Calculated properties

Formula & Case & Functional & Remark & Result \\
\hline
thermal TaI$_{5}$/N$_{2}$H$_{4}$ ALD process for TaN on the N-terminated (10-11) face of ε-TaN & doses: 10 Pa for 2 s then 100 Pa for 10 s, with 5 s purges & a mean-field microkinetic model on optB88-vdW//rev-vdW-DF2 (worse than guessing on published processes) & this model missed its lab check; the model lacks some of a nitride's states, so a lack of growth may be false; no growth of TaN; that may be false, as this functional puts deposition too far uphill; the outcome rests on a by-product's vapour pressure, which is very unsure & net N gain per ALD cycle at a substrate temperature of 200 °C 0.00 atoms/nm²; net Ta gain per ALD cycle at a substrate temperature of 200 °C 0.00 atoms/nm² \\
thermal ALD, film: TiN, starting surface: TiN(100), mixed N/Ti termination, pulse sequence: TiF$_{4}$, NH$_{3}$ & doses: 10 Pa for 2 s then 100 Pa for 10 s, with 5 s purges & a mean-field microkinetic model on r2SCAN+rVV10//rev-vdW-DF2 (worse than guessing on published processes) & this model missed its lab check; the model lacks some of a nitride's states, so a lack of growth may be false; no growth of TiN; that may be false, as this functional puts deposition too far uphill & net N gain per ALD cycle at a substrate temperature of 100 °C 0.00 atoms/nm²; net Ti gain per ALD cycle at a substrate temperature of 100 °C 0.00 atoms/nm²; net N gain per ALD cycle at a substrate temperature of 200 °C 0.00 atoms/nm²; net Ti gain per ALD cycle at a substrate temperature of 200 °C 0.00 atoms/nm²; net N gain per ALD cycle at a substrate temperature of 300 °C 0.00 atoms/nm²; net Ti gain per ALD cycle at a substrate temperature of 300 °C 0.00 atoms/nm² \\